Computed values

O5 Ti1 W1 (100) surface (space group No. 31), 9.5 Å film / MACE-MPA-0 (machine-learned potential) / E_surf 0.6 J/m^2
Al3 Cu1 (111) surface (space group No. 221), 9.1 Å film / GGA-PBE / E_surf 0.7 J/m^2
Al6 Au1 La2 Pt1 (010) surface (space group No. 8), 6.5 Å film / MACE-MPA-0 (machine-learned potential) / E_surf 1.2 J/m^2
geikielite (MgTiO3) (space group R-3), (0001) surface, 13.9 Å film / GGA-PBE (remark: doubtful: it includes the strain energy of another functional's geometry) / E_surf 1.1 J/m^2
ThFe2CSi (space group Cmcm), (100) surface, 3.9 Å film / MACE-MPA-0 (machine-learned potential) / E_surf 1.8 J/m^2
γ-copper(I) bromide (110) surface, 15.8 Å film / revPBE+U (remark: doubtful: it includes the strain energy of another functional's geometry) / E_surf 0.0 J/m^2
C1 Ge4 Si3 Sn2 (010) surface (space group No. 44), 6.0 Å film / GGA-PBE / E_surf 0.9 J/m^2
N2 Nb1 Ta1 (11-20) surface (space group No. 187), 8.8 Å film / PET-OMat-S (machine-learned potential) / E_surf 2.7 J/m^2
Cl1 H1 K2 (11-20) surface (space group No. 166), 8.6 Å film / vdW-DF2 (remark: doubtful: it includes the strain energy of another functional's geometry) / E_surf 0.4 J/m^2
Cd1 Mg2 O4 Zn1 (11-20) surface (space group No. 156), 6.7 Å film / PBEsol+D3 (remark: doubtful: it includes the strain energy of another functional's geometry) / E_surf 1.4 J/m^2
TiTaC2 (space group R-3m), (11-20) surface, 6.2 Å film / GGA-PBEsol / E_surf 3.8 J/m^2
zinc blende boron arsenide (110) surface, 16.9 Å film / SevenNet-l3i5 (machine-learned potential) / E_surf 1.0 J/m^2
Al1 C1 Ta1 Ti1 (11-20) surface (space group No. 160), 7.7 Å film / optB88-vdW (remark: doubtful: it includes the strain energy of another functional's geometry) / E_surf 2.6 J/m^2
Al1 Ga2 Sb3 (100) surface (space group No. 44), 8.7 Å film / rVV10 (remark: doubtful: it includes the strain energy of another functional's geometry) / E_surf 0.6 J/m^2
CdHgTe2 (space group R3m), (11-20) surface, 9.2 Å film / PBE+D3(BJ) / E_surf 0.4 J/m^2
N3 Ti2 Zr1 (10-10) surface (space group No. 164), 5.3 Å film / r²SCAN+rVV10 (remark: doubtful: it includes the strain energy of another functional's geometry) / E_surf 3.0 J/m^2